- cubic SrF2 (Fm-3m): the RPA on formation and cohesion (on r2SCAN's orbitals) energy of formation from the elements within the RPA -4.19 eV per atom, E_coh (RPA) 5.19 eV per atom; vs experiment: formation enthalpy = -1216 kJ/mol (298 K), cohesive energy = 5.3 eV per atom
- U5CN3 (R3m): DFT-r2SCAN mean atomic volume 15.6 Å³/atom
- Au3NaSe2 (C2/m): DFT-r2SCAN density ρ 8.39 g/cc, signed distance to the hull of all other phases (positive above) 23 meV atom⁻¹, cohesive energy 3.12 eV per atom
- Rh5Y7Te8 (Amm2): r2SCAN+rVV10 shear elastic modulus 35 GPa, Young's modulus (Y) 89 GPa